Within PBEsol+D3(BJ), a LiBeN(001) slab (P2_1/c, no. 14) (slab thickness = 11.8 Å) is found to have an electron affinity of 3.44 eV.

Within HSE06 hybrid DFT, InGaSSe (P2/m, no. 10) (remark: doubtful: it includes the strain energy of another functional's geometry) is found to have a formation energy of -0.59 eV/atom.

A 2D form of Ag2RhCl6 (R-3, no. 148) (1L nanosheet) was studied in r2SCAN+D3(BJ), where its cleavage energy equals 0.26 J/m2.

PbFAt (P4/nmm, no. 129) was studied in r2SCAN+rVV10, where its formation energy equals -1.73 eV/atom.

NaTePO5 (P-1) was studied in r2SCAN meta-GGA, where its volume equals 13.1 Å³/atom.

Within r2SCAN meta-GGA, MoW8Ir3Pt3Al9 (P1, no. 1) is found to have a mean distance from W to its 12 nearest neighbours of 2.829 Å.

Within r2SCAN+D3(BJ), a 2D form of Hf2SiAsTe2 (P-4m2, no. 115) (1L nanosheet) is found to have a work function of 4.50 eV.

Within r2SCAN meta-GGA, Y2Fe3Al (P63/mmc) is found to have a volume of 17.7 Å³/atom.

a Cs2RbScF6(110) slab (Fm-3m, no. 225) (slab thickness = 6.6 Å) was studied in r2SCAN meta-GGA, where its ionization potential equals 7.27 eV.

A neutral vacancy on the Au sublattice (site 1 of 4) in Au4Ga3Sn3 (P3m1, no. 156) (simulation box of 40 atoms) was studied in GGA-PBEsol, where its density of states within about 0.4 eV of the Fermi level equals 0.367 states/eV per atom.

Within HSE06 hybrid DFT, a Mg3Hf2TiN6(100) slab (C2/m, no. 12) (slab thickness = 6.6 Å) is found to have a calculated smallest direct gap of 1.887 eV.

The (001) surface of UBi2 (P4/nmm) (8.8 Å film) was studied in GGA-PBEsol (remark: not the ground state), where its mean distance to the nearest neighbour equals 3.175 Å, its distance between the film's outermost nuclei equals 6.380 Å and its shortest distance between two atoms equals 3.119 Å.

an ordered Cs0.4Li0.6At(010) slab (C2/m, no. 12) (slab thickness = 4.8 Å) was studied in HSE06 hybrid DFT, where its ionization potential equals 6.46 eV.

A neutral N vacancy in LaZnAsN (P63mc) (32-atom cell, from the pure elements) was studied in r2SCAN meta-GGA, where its formation energy equals -1.18 eV.

Within HSE12, a RuCoCu(10-10) slab (P-3m1, no. 164) (slab thickness = 6.7 Å) (remark: doubtful: the run may have ended in a false, metastable or unconverged electronic or spin state) is found to have a magnetic moment of 1.02 μB/atom.

K5H3F2 (C2/m) was studied in r2SCAN meta-GGA, where its formation energy equals -1.35 eV/atom.

Pd6CdGa (P-6m2) was studied in r2SCAN-L, where its formation energy equals -0.32 eV/atom.

HfPt6Ag (P4/mmm, no. 123) was studied in GGA-PBEsol, where its calculated band gap equals 0.00 eV.

A neutral Ga interstitial in Ga3AlPAs3 (Pc) (32-atom cell, from the pure elements) was studied in r2SCAN meta-GGA, where its formation energy equals 2.74 eV.

Within DD-r2SCANH, P substituting for O (2-fold site) in RbIO3 (Pmn21) (1 in 24) is found to have a calculated gap between filled and empty levels of 3.166 eV, a net spin moment of the cell of 1 μB and a largest spin moment on one atom of 0.503 μB.

Within GGA-PBEsol, Sr2Pt4Zn3Ga (P-4m2) is found to have a density of states within about 0.4 eV of the Fermi level of 0.334 states/eV per atom.

Within HISS+SOC, a SrPd2Sb(100) slab (Pnma, no. 62) (slab thickness = 11.6 Å) is found to have a calculated band gap of 0.00 eV.

Ni substituting for Au (4-fold site) in InAu7Ge2 (I4/mmm) (14.3% Ni) was studied in rev-vdW-DF2, where its density of states within about 0.4 eV of the Fermi level equals 0.417 states/eV per atom.

Within PET-MAD-S 1.6 (machine-learned potential), BaZn2AlGa4 (Immm, no. 71) is found to have a bulk modulus of 55 GPa.